DFT results

crystal	theory	remark	result
Sn on 6H-SiC(0001)	r²SCAN with HSE06 band edges	this method failed its lab check	n-type Schottky barrier height 0.88 eV; p-type Schottky barrier height 2.03 eV
P6422 TaSi2(10-11) deposited on P42/mnm TiO2(100)	r²SCAN+rVV10	this method failed a lab check: work of separation	ideal work of separation 1.14 J m⁻²
P63mc CdS(10-10)/Pnma SrGd2O4(100)	r²SCAN+rVV10 with HSE06 band edges	4f levels left out	E_v(CdS) - E_v(SrGd2O4) -0.43 eV; E_c(CdS) - E_c(SrGd2O4) -3.33 eV
P63/mmc Dy(0001) on R-3c Ga2O3(0001)	r²SCAN+rVV10	this method failed a lab check: work of separation	ideal work of separation 3.04 J m⁻²
PtGe–CdZnTe2(001) interface	r²SCAN	-	interfacial energy 0.83 J m⁻²
R-3m Bi(0001) deposited on Fm-3m Au(111)	r²SCAN+rVV10	-	ideal work of separation 1.08 J m⁻²; shortest distance across the interface 2.79 Å; ΔΦ (Bi relative to Au) -1.28 eV
P63/mmc Zr(0001) deposited on I41/amd NbBO4(100)	r²SCAN+rVV10	-	shortest distance across the interface 2.22 Å; potential step due to the interface dipole -0.53 eV
TiAl–ZnO(0001) interface	r²SCAN with HSE06 band edges	this method failed its lab check	n-type Schottky barrier height -0.53 eV; p-type Schottky barrier height 3.03 eV